{"formula": "WO2Cl2", "sg": "Pmc21", "case": "Cl on O's site, site 2a at 0 0.49 0.48, in equilibrium with the phases into which the crystal would decompose", "xc": "r2SCAN+rVV10 with HSE06 band edges", "remark": "further charges may be stable", "E_form (EF at midgap) [eV]": -0.10}
{"formula": "HfSnO4", "sg": "Cmmm", "case": "Sb on Sn's site, in the growth that favours it most", "xc": "r2SCAN with HSE06 band edges", "E_form (EF at midgap) [eV]": -0.74}
{"formula": "Hf2ON2", "sg": "P1", "case": "Fe on Hf's site, site 1a at 0.53 0.76 0.72, in the growth that favours it most", "xc": "r2SCAN with HSE06 band edges", "remark": "further charges may be stable", "E_form (EF at midgap) [eV]": 2.87}
{"formula": "hexagonal CdSe", "sg": "#186", "case": "Gd_{Cd}, site 2a at 0 0 0, in the growth that favours it most", "xc": "r2SCAN+rVV10 with HSE06 band edges", "remark": "further charges may be stable", "E_form (EF at midgap) [eV]": 0.44}